When Sc3ZrN (space group P4/nmm, #129) is calculated with r2SCAN (remark: the magnetic order is undecided), the maximum on-site magnetic moment is 0.09 μ_B, the magnetisation μ_0M is 0.05 T, the absolute DOS spin polarization at E_F is 9 % and the min(E_non-FM) − E_FM is 1 meV per magnetic atom. When Fe2GeO5 (space group P-1, #2) is calculated with r²SCAN+U, the maximum on-site magnetic moment is 4.00 μ_B, the magnetisation μ_0M is 0.00 T and the min(E_non-FM) − E_FM is -48 meV per magnetic atom. When V2MnBiPo2 (space group P-3m1, #164) is calculated with r²SCAN+rVV10, the maximum on-site magnetic moment is 4.29 μ_B, the magnetisation μ_0M is 0.32 T, the absolute DOS spin polarization at E_F is 76 % and the min(E_non-FM) − E_FM is -57 meV per magnetic atom. When Ti2Pt3Ag (space group P4/mmm, #123) is calculated with r2SCAN (remark: the magnetic order is undecided), the maximum on-site magnetic moment is 0.26 μ_B, the magnetisation μ_0M is 0.00 T, the absolute DOS spin polarization at E_F is 0.00 % and the min(E_non-FM) − E_FM is -3 meV per magnetic atom. We ran r²SCAN+rVV10 on NiSi2S5 (space group C2/m) and found that its maximum on-site magnetic moment is 1.43 μ_B, its magnetisation μ_0M is 0.00 T and its min(E_non-FM) − E_FM is -2 meV per magnetic atom. When Ca3MoO5 (space group P21) is calculated with r2SCAN, the maximum on-site magnetic moment is 0.91 μ_B, the magnetisation μ_0M is 0.00 T and the min(E_non-FM) − E_FM is -40 meV per magnetic atom. When BaV2Sb2 (space group P21/m, #11) is calculated with r2SCAN (remark: the magnetic order is undecided), the maximum on-site magnetic moment is 1.67 μ_B, the magnetisation μ_0M is 0.07 T and the absolute DOS spin polarization at E_F is 58 %. When CrAgAl2 (space group Fm-3m, #225) is calculated with r2SCAN, the maximum on-site magnetic moment is 3.51 μ_B, the magnetisation μ_0M is 0.72 T, the absolute DOS spin polarization at E_F is 20 % and the min(E_non-FM) − E_FM is 87 meV per magnetic atom.